When the reaction Si-H* + La(iPrCp)3 → Si-La(iPrCp)2* + iPrCpH (ligand exchange on a hydrogen-ended surface) on dimerized silicon (100)-(2×1) with one Si–H bond per dimer atom (cell area 1.18 nm²) is calculated with HSE06-D3(BJ)//r²SCAN+rVV10 (remark: not checked against measurements; crowded by its periodic images), the activation energy from the adsorbed state is 1.20 eV, the transition-state energy relative to the separated reactants is 0.02 eV and the reverse barrier height measured from the adsorbed product state is 0.17 eV. When the reaction GeCl2(g) + Cl* → GeCl3* (insertion in a surface bond) at a surface Ge atom on Cl-covered Ge(001)-2×1 (2.56 nm² supercell) is calculated with RPBE//r²SCAN+rVV10 (remark: not checked against measurements), the activation energy from the adsorbed state is 0.97 eV, the transition-state energy relative to the separated reactants is 1.13 eV, the activation energy of the reverse reaction is 0.62 eV and the overall reaction barrier, maximum energy rise from any state to a subsequent state is 1.13 eV. When the etch step (*O)3Si(CH3) + HF(g) + NH3(g) → (*O)3SiF + CH4(g) + NH3(g) (HF replacing CH3, with NH3 as the proton's relay) on α-cristobalite SiO2(101) with a surface Si-CH3 density of 4.9 nm⁻² (cell area 1.63 nm²) is calculated with RPBE//r²SCAN+rVV10 (remark: r2SCAN+rVV10 missed its lab check on barriers), the activation energy from the adsorbed state is 1.76 eV, the transition-state energy relative to the separated reactants is 1.48 eV and the activation energy of the reverse reaction starting from the adsorbed products is 2.85 eV. We ran rev-vdW-DF2//r²SCAN+rVV10 on the reaction N-SiH(NMe2)2* + N → N-SiH(NMe2)(NMeCH2)* + NH (hydrogen abstraction by a radical; following N-H* + SiH(NMe2)3 → N-SiH(NMe2)2* + HNMe2; the grafted Si is bonded to one NH of the surface) on β-Si3N4(0001) surface with 6.0 NH2/nm² and 6.0 NH/nm² (cell area 1.50 nm²) (remark: not checked against measurements) and found that its activation energy from the adsorbed state is 0.41 eV, its transition-state energy relative to the separated reactants is 0.15 eV, its reverse barrier height measured from the adsorbed product state is 0.20 eV and its overall energy barrier including desorption (largest rise from any state to a subsequent one) is 0.59 eV.